Calculations on AuCu5La6 [#71] with DFT (r2SCAN) yield a Bader volume averaged over La sites of 23.9 Å^3, a Bader volume averaged over Cu sites of 24.5 Å^3 and a Bader volume averaged over Au sites of 31.1 Å^3.
With DFT (r2SCAN), we obtain for LaSiAs3 [#61] a Bader volume averaged over La sites of 21.7 Å^3, a Bader volume averaged over Si sites of 12.5 Å^3 and a Bader volume averaged over As sites of 28.3 Å^3.
With DFT (r2SCAN), we obtain for Pd5CoTi6 [#12] a Bader volume averaged over Ti sites of 10.6 Å^3, a Bader volume averaged over Co sites of 17.2 Å^3 and a Bader volume averaged over Pd sites of 20.4 Å^3.
Calculations on Cu3PSe3S [#8] with DFT (r2SCAN) yield a Bader volume averaged over Cu sites of 14.5 Å^3, a Bader volume averaged over P sites of 15.2 Å^3, a Bader volume averaged over Se sites of 25.3 Å^3 and a Bader volume averaged over S sites of 21.9 Å^3.
Calculations on ScCeNa2Cl8 [#10] with r²SCAN+U yield a Bader volume averaged over Na sites of 9.4 Å^3, a Bader volume averaged over Ce sites of 20.6 Å^3, a Bader volume averaged over Sc sites of 9.8 Å^3 and a Bader volume averaged over Cl sites of 34.5 Å^3.
Calculations on C14H12FeN2O6 [#15] with r²SCAN+rVV10 yield a Bader volume averaged over N sites of 13.1 Å^3, a Bader volume averaged over H sites of 5.7 Å^3, a Bader volume averaged over Fe sites of 9.4 Å^3, a Bader volume averaged over C sites of 9.0 Å^3 and a Bader volume averaged over O sites of 14.3 Å^3.
Calculations on Al2Ga2Ba [#139] with DFT (r2SCAN) yield a Bader volume averaged over Ba sites of 26.5 Å^3, a Bader volume averaged over Ga sites of 26.3 Å^3 and a Bader volume averaged over Al sites of 18.2 Å^3.
With r²SCAN+rVV10, we obtain for Bi2HgCs5 [#15] a Bader volume averaged over Cs sites of 45.8 Å^3, a Bader volume averaged over Hg sites of 42.8 Å^3 and a Bader volume averaged over Bi sites of 68.6 Å^3.
With DFT (r2SCAN), we obtain for SnGeS2 [Pmm2] a Bader volume averaged over Sn sites of 21.7 Å^3, a Bader volume averaged over Ge sites of 19.4 Å^3 and a Bader volume averaged over S sites of 25.9 Å^3.
With DFT (r2SCAN), we obtain for InZrMg [#38] a Bader volume averaged over Mg sites of 8.9 Å^3, a Bader volume averaged over Zr sites of 23.2 Å^3 and a Bader volume averaged over In sites of 33.3 Å^3.
Calculations on CrSbTe [#198] with DFT (r2SCAN) yield a Bader volume averaged over Cr sites of 13.3 Å^3, a Bader volume averaged over Sb sites of 29.5 Å^3 and a Bader volume averaged over Te sites of 31.5 Å^3.
Calculations on A15 InNb3 with DFT (r2SCAN) yield a Bader volume averaged over Nb sites of 18.0 Å^3 and a Bader volume averaged over In sites of 20.7 Å^3.
With DFT (r2SCAN), we obtain for BiZnZr6 [#200] a Bader volume averaged over Zr sites of 20.2 Å^3, a Bader volume averaged over Zn sites of 23.7 Å^3 and a Bader volume averaged over Bi sites of 30.9 Å^3.
With r²SCAN+rVV10, we obtain for TlPtH2Cl8 [C2/m] a Bader volume averaged over Tl sites of 25.0 Å^3, a Bader volume averaged over Pt sites of 14.1 Å^3, a Bader volume averaged over H sites of 3.0 Å^3 and a Bader volume averaged over Cl sites of 28.8 Å^3.
With DFT (r2SCAN), we obtain for Ag2PtLa8 [#12] a Bader volume averaged over La sites of 29.7 Å^3, a Bader volume averaged over Pt sites of 36.7 Å^3 and a Bader volume averaged over Ag sites of 34.5 Å^3.
With r²SCAN+U, we obtain for MoSnO2 [#13] a Bader volume averaged over Sn sites of 23.2 Å^3, a Bader volume averaged over Mo sites of 12.7 Å^3 and a Bader volume averaged over O sites of 12.4 Å^3.
With r²SCAN+rVV10, we obtain for 1T-ZrS2 a Bader volume averaged over Zr sites of 12.3 Å^3 and a Bader volume averaged over S sites of 28.1 Å^3.
With DFT (r2SCAN), we obtain for PdRhMg4Si2 [#187] a Bader volume averaged over Mg sites of 6.4 Å^3, a Bader volume averaged over Rh sites of 33.9 Å^3, a Bader volume averaged over Pd sites of 31.4 Å^3 and a Bader volume averaged over Si sites of 21.9 Å^3.
Calculations on VBa3S5 [#62] with r²SCAN+rVV10 yield a Bader volume averaged over Ba sites of 26.6 Å^3, a Bader volume averaged over V sites of 9.8 Å^3 and a Bader volume averaged over S sites of 31.4 Å^3.
With r²SCAN+rVV10, we obtain for PdHgSe2 [#12] a Bader volume averaged over Hg sites of 24.9 Å^3, a Bader volume averaged over Pd sites of 19.1 Å^3 and a Bader volume averaged over Se sites of 24.4 Å^3.
Calculations on TlF [#57] with r²SCAN+rVV10 yield a Bader volume averaged over Tl sites of 27.0 Å^3 and a Bader volume averaged over F sites of 13.9 Å^3.
Calculations on Tl2SeI2Br4 [#87] with r²SCAN+rVV10 yield a Bader volume averaged over Tl sites of 31.4 Å^3, a Bader volume averaged over Se sites of 16.6 Å^3, a Bader volume averaged over I sites of 40.6 Å^3 and a Bader volume averaged over Br sites of 33.3 Å^3.
With DFT (r2SCAN), we obtain for TiPN3 [#15] a Bader volume averaged over Ti sites of 7.3 Å^3, a Bader volume averaged over P sites of 3.5 Å^3 and a Bader volume averaged over N sites of 12.8 Å^3.
With r²SCAN+rVV10, we obtain for C12H8N4O [#43] a Bader volume averaged over C sites of 10.4 Å^3, a Bader volume averaged over H sites of 6.4 Å^3, a Bader volume averaged over O sites of 12.5 Å^3 and a Bader volume averaged over N sites of 15.8 Å^3.
Calculations on FeTeSe [#31] with DFT (r2SCAN) yield a Bader volume averaged over Fe sites of 12.4 Å^3, a Bader volume averaged over Te sites of 29.1 Å^3 and a Bader volume averaged over Se sites of 25.6 Å^3.
Calculations on C28H30N4O14S2 [P-1] with r²SCAN+rVV10 yield a Bader volume averaged over C sites of 9.8 Å^3, a Bader volume averaged over H sites of 4.4 Å^3, a Bader volume averaged over O sites of 17.7 Å^3, a Bader volume averaged over N sites of 12.3 Å^3 and a Bader volume averaged over S sites of 5.1 Å^3.
Calculations on TaAgCaS4 [#63] with r²SCAN+rVV10 yield a Bader volume averaged over Ag sites of 22.1 Å^3, a Bader volume averaged over Ca sites of 13.4 Å^3, a Bader volume averaged over Ta sites of 14.6 Å^3 and a Bader volume averaged over S sites of 30.9 Å^3.
With DFT (r2SCAN), we obtain for Pd2CaSr2 [#71] a Bader volume averaged over Sr sites of 23.1 Å^3, a Bader volume averaged over Ca sites of 18.2 Å^3 and a Bader volume averaged over Pd sites of 41.2 Å^3.
Calculations on InSc2Tl3Se6 [#12] with r²SCAN+rVV10 yield a Bader volume averaged over Tl sites of 29.3 Å^3, a Bader volume averaged over Sc sites of 11.0 Å^3, a Bader volume averaged over In sites of 16.7 Å^3 and a Bader volume averaged over Se sites of 31.2 Å^3.
Calculations on Sc2Ga2Sn [P4/mbm] with DFT (r2SCAN) yield a Bader volume averaged over Sc sites of 12.5 Å^3, a Bader volume averaged over Ga sites of 22.9 Å^3 and a Bader volume averaged over Sn sites of 28.3 Å^3.
Calculations on TcCaO4Br [#12] with DFT (r2SCAN) yield a Bader volume averaged over Ca sites of 13.1 Å^3, a Bader volume averaged over Tc sites of 11.4 Å^3, a Bader volume averaged over O sites of 18.9 Å^3 and a Bader volume averaged over Br sites of 44.8 Å^3.
Calculations on CdTlAsCl6 [#149] with r²SCAN+rVV10 yield a Bader volume averaged over Tl sites of 32.6 Å^3, a Bader volume averaged over Cd sites of 15.9 Å^3, a Bader volume averaged over As sites of 14.1 Å^3 and a Bader volume averaged over Cl sites of 31.8 Å^3.